DFT results

HSE06 run on diamond cubic Si (No. 227), Niᵢ–As(Si), net spin 0 μB at charge +1 and 1 μB at charge 0 (remark: the pair isn't bound at some charges; depends on the cell's size; such energies were too low in their lab check) finished: vertical emission energy if radiative (hole capture at charge 0) = 1.10 eV, vertical photoionization energy (hole release from charge +1) = 1.12 eV
r2SCAN run on zinc-blende ZnS (F-43m), P on S's site, net spin 1 μB at charge +2 and 0 μB at charge +1 (remark: one charge is never the lowest (negative U); the spin is unsure; one charge would lose its carrier to a band; such energies were too low in their lab check) finished: vertical emission energy if radiative (electron capture at charge +2) = 2.52 eV, vertical photoionization energy (hole release from charge +2) = 0.19 eV